Computed values

Calculations on the adsorbed product of the step Hf-O-H* + AlMe3 → Hf-O-AlMe2* + CH4 (earlier: HfCl4 binds at O-H and loses Cl as HCl, then H2O replaces the grafted group's Cl with OH, releasing HCl (three times)) on α-cristobalite SiO2(101) with 4.9 single silanols per nm² (coverage 0.61 per nm²) with r2SCAN on r2SCAN+rVV10 geometries (remark: the product may have lower forms) yield a ΔVL on adsorption with respect to the adsorbate-free substrate of -0.40 eV.

Calculations on reacted CO2 (turned into CHO3 (with OH from the slab, on Hf)) on amorphous HfO2 bearing 6.7 OH groups per square nanometer (coverage 0.84 per nm²) with r2SCAN on r2SCAN+rVV10 geometries (remark: one small patch, and a learned potential made the glass; other products may be lower) yield a ΔVL on adsorption with respect to the adsorbate-free substrate of 0.48 eV.

With r2SCAN on r2SCAN+rVV10 geometries, we obtain for intact adsorbed acetic acid on InGaZnO4 (amorphous, bare surface) (coverage 0.86 per nm²) (remark: one small patch, and a learned potential made the glass; at best metastable, as a reacted form is lower) a ΔVL on adsorption with respect to the adsorbate-free substrate of -0.52 eV.

With r2SCAN on r2SCAN+rVV10 geometries, we obtain for reacted CF2 (turned into CHF2 (with H from the slab, on Si)) on H-capped Si(110) with H bonded 1:1 to the top-layer Si atoms (coverage 0.80 per nm²) (remark: other products may be lower) a ΔVL on adsorption with respect to the adsorbate-free substrate of 0.34 eV.

Calculations on intact adsorbed pyrrole on bare α-Al2O3(0001) (coverage 0.73 per nm²) with r2SCAN on r2SCAN+rVV10 geometries yield a ΔVL on adsorption with respect to the adsorbate-free substrate of -0.20 eV.

Calculations on intact adsorbed Al(NMe2)3 on β-Si3N4 (0001) facet functionalized with NH2 at 6.0/nm² and NH at 6.0/nm² (coverage 0.67 per nm²) with r2SCAN on r2SCAN+rVV10 geometries yield a ΔVL on adsorption with respect to the adsorbate-free substrate of 0.93 eV.